Relaxed structures from a DFT study of In at the Σ3 (112)[1-10] symmetric tilt grain boundary in fcc Rh

They can include metastable forms and reference structures, such as a clean host or a free molecule. Learned potentials proposed many of the starting structures, and made any amorphous part.

A slab (1 In and 128 Rh atoms), relaxed in r2SCAN with the first 24 atoms held:
129
Lattice="5.3749 6.5829 0 -5.3749 6.5829 0 0 0 36.99" pbc="T T F"
Rh -4.706 7.118 16.522
Rh -2.018 7.118 16.522
Rh 0.669 7.118 16.522
Rh 3.356 7.118 16.522
Rh -0.675 2.756 17.149
Rh 2.013 2.756 17.149
Rh -0.675 9.339 17.149
Rh 2.013 9.339 17.149
Rh -2.019 4.884 17.958
Rh 0.669 4.884 17.958
Rh 3.357 4.884 17.958
Rh 0.669 11.467 17.958
Rh 0.669 1.593 19.028
Rh -2.018 8.175 19.028
Rh 0.669 8.175 19.028
Rh 3.356 8.175 19.028
Rh -3.362 6.047 19.837
Rh -0.675 6.047 19.837
Rh 2.013 6.048 19.837
Rh 4.7 6.047 19.837
Rh -2.019 3.826 20.464
Rh 0.669 3.826 20.464
Rh -2.018 10.409 20.464
Rh 0.669 10.409 20.464
Rh -3.362 5.001 6.494
Rh -0.675 5.001 6.494
Rh 2.012 5.001 6.494
Rh -0.675 11.584 6.494
Rh -4.708 7.143 7.212
Rh -2.02 7.143 7.212
Rh 0.667 7.143 7.212
Rh 3.354 7.143 7.212
Rh -0.676 2.734 7.857
Rh 2.012 2.734 7.857
Rh -0.675 9.317 7.857
Rh 2.012 9.317 7.857
Rh -2.019 4.939 8.711
Rh 0.668 4.939 8.711
Rh 3.356 4.938 8.71
Rh 0.668 11.521 8.711
Rh -3.363 7.161 9.506
Rh -0.676 7.161 9.506
Rh 2.011 7.162 9.506
Rh 4.699 7.162 9.506
Rh -2.018 2.76 10.217
Rh 0.669 2.76 10.217
Rh -2.019 9.343 10.217
Rh 0.669 9.343 10.217
Rh -3.362 4.941 11.009
Rh -0.674 4.941 11.009
Rh 2.013 4.941 11.009
Rh -0.675 11.524 11.009
Rh -4.706 7.133 11.806
Rh -2.019 7.133 11.806
Rh 0.669 7.133 11.806
Rh 3.356 7.133 11.806
Rh -0.674 2.756 12.541
Rh 2.013 2.756 12.541
Rh -0.674 9.339 12.541
Rh 2.013 9.339 12.541
Rh -2.019 4.952 13.346
Rh 0.669 4.952 13.347
Rh 3.356 4.952 13.346
Rh 0.669 11.535 13.346
Rh -3.362 7.139 14.147
Rh -0.675 7.139 14.147
Rh 2.013 7.139 14.147
Rh 4.7 7.139 14.147
Rh -2.018 2.741 14.848
Rh 0.669 2.741 14.848
Rh -2.018 9.324 14.847
Rh 0.669 9.324 14.848
Rh -3.362 4.95 15.677
Rh -0.675 4.95 15.678
Rh 2.013 4.95 15.678
Rh -0.675 11.533 15.677
Rh -0.673 1.659 21.309
Rh -3.364 8.242 21.309
Rh -0.675 8.242 21.31
Rh 2.013 8.242 21.31
Rh -4.706 6.031 22.134
Rh -2.018 6.032 22.135
Rh 0.669 6.031 22.137
Rh 3.356 6.033 22.136
Rh -0.674 3.847 22.841
Rh 2.011 3.847 22.841
Rh -0.677 10.43 22.842
Rh 2.014 10.43 22.843
Rh 0.669 1.662 23.643
Rh -2.018 8.242 23.64
Rh 0.669 8.243 23.641
Rh 3.355 8.242 23.641
Rh -3.365 6.045 24.44
Rh -0.677 6.046 24.441
Rh 2.015 6.047 24.44
Rh 4.703 6.045 24.44
Rh -2.022 3.838 25.18
Rh 0.668 3.843 25.192
Rh -2.016 10.421 25.18
Rh 0.668 10.424 25.187
Rh -0.673 1.649 25.97
Rh -3.365 8.231 25.97
Rh -0.676 8.23 25.98
Rh 2.013 8.23 25.98
Rh -4.707 6.043 26.764
Rh -2.028 6.049 26.75
Rh 0.668 6.05 26.762
Rh 3.365 6.049 26.75
Rh -0.671 3.87 27.498
Rh 2.006 3.869 27.498
Rh -0.682 10.449 27.494
Rh 2.016 10.449 27.494
Rh 0.668 1.649 28.276
Rh -2.021 8.229 28.282
Rh 0.668 8.23 28.282
Rh 3.357 8.229 28.282
Rh -3.372 6.027 29.123
Rh -0.708 6.03 29.092
Rh 2.044 6.03 29.091
Rh 4.707 6.026 29.124
Rh -2.027 3.85 29.786
Rh -2.015 10.433 29.787
Rh 0.666 10.424 29.791
Rh 0.666 3.846 29.855
Rh -0.68 1.694 30.502
Rh -3.36 8.278 30.503
Rh -0.687 8.28 30.521
Rh 2.024 8.28 30.521
In 0.669 6.053 31.469

A slab (1 In and 127 Rh atoms), relaxed in r2SCAN with the first 24 atoms held:
128
Lattice="5.3749 6.5829 0 -5.3749 6.5829 0 0 0 36.99" pbc="T T F"
Rh -4.706 7.118 16.522
Rh -2.018 7.118 16.522
Rh 0.669 7.118 16.522
Rh 3.356 7.118 16.522
Rh -0.675 2.756 17.149
Rh 2.013 2.756 17.149
Rh -0.675 9.339 17.149
Rh 2.013 9.339 17.149
Rh -2.019 4.884 17.958
Rh 0.669 4.884 17.958
Rh 3.357 4.884 17.958
Rh 0.669 11.467 17.958
Rh 0.669 1.593 19.028
Rh -2.018 8.175 19.028
Rh 0.669 8.175 19.028
Rh 3.356 8.175 19.028
Rh -3.362 6.047 19.837
Rh -0.675 6.047 19.837
Rh 2.013 6.048 19.837
Rh 4.7 6.047 19.837
Rh -2.019 3.826 20.464
Rh 0.669 3.826 20.464
Rh -2.018 10.409 20.464
Rh 0.669 10.409 20.464
Rh -3.363 5.004 6.498
Rh -0.675 5.003 6.498
Rh 2.012 5.003 6.498
Rh -0.675 11.586 6.498
Rh -4.708 7.145 7.216
Rh -2.02 7.145 7.216
Rh 0.667 7.145 7.216
Rh 3.354 7.145 7.216
Rh -0.675 2.736 7.861
Rh 2.012 2.736 7.861
Rh -0.675 9.319 7.861
Rh 2.012 9.319 7.861
Rh -2.019 4.94 8.714
Rh 0.668 4.94 8.714
Rh 3.356 4.94 8.714
Rh 0.668 11.523 8.714
Rh -3.363 7.163 9.51
Rh -0.676 7.163 9.51
Rh 2.011 7.163 9.51
Rh 4.699 7.163 9.51
Rh -2.018 2.762 10.221
Rh 0.669 2.762 10.221
Rh -2.019 9.344 10.221
Rh 0.669 9.344 10.221
Rh -3.362 4.943 11.012
Rh -0.674 4.943 11.012
Rh 2.013 4.943 11.012
Rh -0.675 11.525 11.012
Rh -4.706 7.135 11.808
Rh -2.018 7.135 11.808
Rh 0.669 7.135 11.808
Rh 3.357 7.135 11.808
Rh -0.674 2.758 12.543
Rh 2.013 2.758 12.543
Rh -0.674 9.34 12.543
Rh 2.013 9.341 12.543
Rh -2.019 4.953 13.349
Rh 0.669 4.953 13.348
Rh 3.356 4.953 13.349
Rh 0.669 11.536 13.348
Rh -3.362 7.14 14.149
Rh -0.675 7.14 14.149
Rh 2.013 7.14 14.149
Rh 4.7 7.14 14.149
Rh -2.018 2.742 14.849
Rh 0.669 2.742 14.849
Rh -2.018 9.325 14.849
Rh 0.669 9.325 14.849
Rh -3.362 4.951 15.679
Rh -0.674 4.951 15.679
Rh 2.013 4.951 15.679
Rh -0.674 11.534 15.679
Rh -0.675 1.659 21.309
Rh -3.361 8.241 21.308
Rh -0.676 8.241 21.308
Rh 2.012 8.242 21.309
Rh -4.707 6.03 22.131
Rh -2.019 6.03 22.134
Rh 0.67 6.03 22.131
Rh 3.356 6.028 22.134
Rh -0.672 3.846 22.846
Rh 2.015 3.843 22.837
Rh -0.678 10.426 22.838
Rh 2.009 10.428 22.845
Rh 0.669 1.654 23.635
Rh -2.02 8.243 23.645
Rh 0.667 8.237 23.635
Rh 3.355 8.238 23.64
Rh -3.36 6.048 24.438
Rh -0.677 6.048 24.437
Rh 2.011 6.042 24.439
Rh 4.7 6.042 24.439
Rh -2.019 3.846 25.183
Rh 0.664 3.839 25.166
Rh -2.019 10.427 25.194
Rh 0.671 10.423 25.166
Rh -0.674 1.647 25.97
Rh -3.36 8.233 25.975
Rh -0.68 8.233 25.975
Rh 2.01 8.23 25.97
Rh -4.705 6.041 26.756
Rh -2.019 6.036 26.764
Rh 0.666 6.041 26.756
Rh 3.355 6.042 26.766
Rh -0.669 3.861 27.469
Rh 2.026 3.856 27.513
Rh -0.692 10.439 27.512
Rh 2.003 10.445 27.469
Rh 0.679 1.646 28.273
Rh -2.021 8.242 28.283
Rh 0.654 8.229 28.272
Rh 3.354 8.233 28.268
Rh -3.367 6.013 29.113
Rh -0.672 6.013 29.115
Rh 1.993 6.059 29.082
Rh 4.716 6.06 29.083
Rh 0.623 3.827 29.781
Rh -2.022 3.852 29.776
Rh 0.709 10.41 29.781
In -2.021 10.603 30.274
Rh -0.687 1.7 30.501
Rh -0.677 8.249 30.502
Rh -3.365 8.25 30.502
Rh 2.02 8.285 30.502

A slab (1 In and 127 Rh atoms), relaxed in r2SCAN with the first 24 atoms held:
128
Lattice="5.3749 6.5829 0 -5.3749 6.5829 0 0 0 36.99" pbc="T T F"
Rh -4.706 7.118 16.522
Rh -2.018 7.118 16.522
Rh 0.669 7.118 16.522
Rh 3.356 7.118 16.522
Rh -0.675 2.756 17.149
Rh 2.013 2.756 17.149
Rh -0.675 9.339 17.149
Rh 2.013 9.339 17.149
Rh -2.019 4.884 17.958
Rh 0.669 4.884 17.958
Rh 3.357 4.884 17.958
Rh 0.669 11.467 17.958
Rh 0.669 1.593 19.028
Rh -2.018 8.175 19.028
Rh 0.669 8.175 19.028
Rh 3.356 8.175 19.028
Rh -3.362 6.047 19.837
Rh -0.675 6.047 19.837
Rh 2.013 6.048 19.837
Rh 4.7 6.047 19.837
Rh -2.019 3.826 20.464
Rh 0.669 3.826 20.464
Rh -2.018 10.409 20.464
Rh 0.669 10.409 20.464
Rh -3.363 5.002 6.496
Rh -0.675 5.002 6.496
Rh 2.012 5.002 6.496
Rh -0.676 11.585 6.496
Rh -4.708 7.144 7.214
Rh -2.021 7.144 7.214
Rh 0.667 7.144 7.214
Rh 3.354 7.144 7.214
Rh -0.676 2.734 7.859
Rh 2.011 2.735 7.859
Rh -0.676 9.317 7.859
Rh 2.011 9.317 7.859
Rh -2.019 4.939 8.713
Rh 0.668 4.939 8.713
Rh 3.355 4.939 8.713
Rh 0.668 11.522 8.713
Rh -3.364 7.162 9.508
Rh -0.676 7.162 9.508
Rh 2.011 7.162 9.508
Rh 4.699 7.162 9.508
Rh -2.019 2.76 10.22
Rh 0.669 2.76 10.219
Rh -2.019 9.343 10.219
Rh 0.669 9.343 10.219
Rh -3.362 4.941 11.011
Rh -0.675 4.941 11.011
Rh 2.013 4.941 11.011
Rh -0.675 11.524 11.011
Rh -4.706 7.134 11.807
Rh -2.019 7.134 11.807
Rh 0.669 7.134 11.807
Rh 3.356 7.134 11.807
Rh -0.675 2.757 12.543
Rh 2.013 2.757 12.542
Rh -0.675 9.34 12.542
Rh 2.013 9.34 12.542
Rh -2.019 4.953 13.348
Rh 0.669 4.953 13.348
Rh 3.356 4.953 13.348
Rh 0.669 11.536 13.348
Rh -3.362 7.14 14.148
Rh -0.675 7.14 14.148
Rh 2.013 7.14 14.148
Rh 4.7 7.14 14.148
Rh -2.019 2.742 14.848
Rh 0.669 2.742 14.849
Rh -2.019 9.325 14.848
Rh 0.669 9.325 14.848
Rh -3.362 4.951 15.678
Rh -0.675 4.951 15.678
Rh 2.012 4.951 15.678
Rh -0.675 11.534 15.678
Rh -0.675 1.656 21.308
Rh -3.363 8.242 21.307
Rh -0.675 8.239 21.308
Rh 2.013 8.242 21.307
Rh -4.709 6.031 22.135
Rh -2.022 6.032 22.14
Rh 0.671 6.032 22.14
Rh 3.359 6.031 22.135
Rh -0.675 3.843 22.837
Rh 2.014 3.844 22.837
Rh -0.675 10.431 22.841
Rh 2.011 10.427 22.838
Rh 0.668 1.657 23.639
Rh -2.018 8.244 23.641
Rh 0.668 8.245 23.641
Rh 3.356 8.24 23.639
Rh -3.359 6.047 24.428
Rh 2.008 6.046 24.429
Rh 4.7 6.047 24.45
Rh -0.675 6.051 24.441
Rh -2.019 3.84 25.177
Rh 0.67 3.84 25.177
Rh -2.018 10.427 25.179
Rh 0.668 10.427 25.179
Rh -0.675 1.643 25.99
Rh -3.367 8.229 25.976
Rh -0.675 8.225 25.978
Rh 2.017 8.228 25.976
Rh -2.027 6.047 26.749
Rh 0.676 6.046 26.749
Rh -4.718 6.048 26.776
Rh 3.368 6.048 26.777
Rh -0.677 3.874 27.471
Rh 2.03 3.872 27.477
Rh -0.676 10.454 27.489
Rh 1.993 10.456 27.476
Rh 0.664 1.659 28.284
Rh -2.023 8.215 28.267
Rh 0.673 8.214 28.267
Rh 3.358 8.242 28.283
Rh -3.328 6.017 29.103
Rh -0.676 6.025 29.123
Rh 1.976 6.015 29.104
In 4.699 6.066 29.561
Rh -2.039 3.882 29.759
Rh 0.684 3.881 29.76
Rh -2.061 10.344 29.807
Rh 0.708 10.344 29.806
Rh -3.409 8.254 30.506
Rh -0.675 8.254 30.49
Rh 2.057 8.254 30.506
Rh -0.676 1.888 30.61
